DFT results

* Ta2NbMo3 [I4/mmm, no. 139], I4/mmm-type order, 67% pairs of dissimilar atoms: vdW-DF3-opt2 (remark: doubtful: it includes the strain energy of another functional's geometry) total energy with respect to the P4/mmm-ordered phase 0.524 meV/atom
* Ir3CuAl4 [I4/mmm, no. 139], I4/mmm-type order, 50% pairs of dissimilar atoms: DFT-LDA (remark: doubtful: it includes the strain energy of another functional's geometry) total energy with respect to the P4/mmm-ordered phase -0.718 meV/atom
* HfZr6In [Cmmm, no. 65], ordered Cmmm structure: r²SCAN+SOC (remark: doubtful: it includes the strain energy of another functional's geometry) total energy with respect to the P4/mmm-ordered phase 11.54 meV/atom
* ordered ScAs0.5Sb0.5 [Imma, no. 74]: DFT-LDA (remark: doubtful: it includes the strain energy of another functional's geometry) total energy with respect to the P4/mmm-ordered phase -25.46 meV/atom
* ordered In0.5Ga0.5Se [Fd-3m, no. 227]: DFT-LDA (remark: doubtful: it includes the strain energy of another functional's geometry) total energy with respect to the P4/mmm-ordered phase -1.105 meV/atom
* Cu2PtNiAl4 [Imma, no. 74]: optPBE-vdW (remark: doubtful: it includes the strain energy of another functional's geometry) total energy with respect to the P4/mmm-ordered phase -6.718 meV/atom
* AgGa6Sn [Cmmm], Cmmm order: GGA-PBEsol (remark: doubtful: the cells may differ in a second way, such as a distortion that only some of them made, so their differences needn't come from the stated change) total energy with respect to the P4/mmm-ordered phase 3.774 meV/atom
* HfPd6Al [Amm2, no. 38]: BLYP (remark: doubtful: it includes the strain energy of another functional's geometry) total energy with respect to the P4/mmm-ordered phase 8.990 meV/atom
* La2AsN [Fd-3m]: rVV10 (remark: doubtful: it includes the strain energy of another functional's geometry) total energy with respect to the P4/mmm-ordered phase -217.3 meV/atom
* RuRh2In3 [I4/mmm, no. 139], I4/mmm-type order, 56% pairs of dissimilar atoms: GGA-PBEsol total energy with respect to the P4/mmm-ordered phase -9.081 meV/atom
* Mg3NbIr4 [I4/mmm, no. 139]: HISS (remark: doubtful: it includes the strain energy of another functional's geometry) total energy with respect to the P4/mmm-ordered phase 24.66 meV/atom
* V3MoC4 [I4/mmm, no. 139]: DFT-LDA (remark: doubtful: it includes the strain energy of another functional's geometry) total energy with respect to the P4/mmm-ordered phase -7.447 meV/atom
* Sc3RhCo2 [I4/mmm, no. 139], I4/mmm-type order, 67% pairs of dissimilar atoms: rMS-RPBEl (remark: doubtful: it includes the strain energy of another functional's geometry) total energy with respect to the P4/mmm-ordered phase -10.71 meV/atom
* Pb3CdS4 [I4/mmm]: vdW-DF-C09 (remark: doubtful: it includes the strain energy of another functional's geometry) total energy with respect to the P4/mmm-ordered phase 1.884 meV/atom
* FrCsPtH2 [I4mm, no. 107]: SCAN+rVV10 total energy with respect to the P4/mmm-ordered phase -0.273 meV/atom
* Fe3AlSiGe [P4mm]: AM05 (remark: doubtful: it includes the strain energy of another functional's geometry) total energy with respect to the P4/mmm-ordered phase -6.160 meV/atom
* Mg4GaPb [R-3m, no. 166]: BEEF-vdW (remark: doubtful: it includes the strain energy of another functional's geometry) total energy with respect to the P4/mmm-ordered phase -1.145 meV/atom
* Sc3IrZn2 [I4/mmm, no. 139], I4/mmm-type order, 56% pairs of dissimilar atoms: DFT-LDA (remark: doubtful: it includes the strain energy of another functional's geometry) total energy with respect to the P4/mmm-ordered phase -20.98 meV/atom
* TiAu4Zn3 [Cmmm, no. 65]: DFT-LDA (remark: doubtful: it includes the strain energy of another functional's geometry) total energy with respect to the P4/mmm-ordered phase 2.190 meV/atom
* Co3Ga2Al [I4/mmm, no. 139], I4/mmm-type order, 67% pairs of dissimilar atoms: MS-B86bl (remark: doubtful: it includes the strain energy of another functional's geometry) total energy with respect to the P4/mmm-ordered phase -1.679 meV/atom
* PbPd6Bi [Amm2, no. 38]: vdW-DF2 (remark: doubtful: it includes the strain energy of another functional's geometry) total energy with respect to the P4/mmm-ordered phase -0.151 meV/atom
* LaAg2AlPb [I4mm], I4mm order with 100% unlike pairs: GGA-PBEsol (remark: doubtful) total energy with respect to the P4/mmm-ordered phase -24.06 meV/atom
* Sc4Ru3Pd [I4/mmm]: HSE (remark: doubtful: it includes the strain energy of another functional's geometry) total energy with respect to the P4/mmm-ordered phase -2.617 meV/atom
* ordered SrTe0.25Se0.75 [Imma, no. 74]: MS0 (remark: doubtful: it includes the strain energy of another functional's geometry) total energy with respect to the P4/mmm-ordered phase -1.394 meV/atom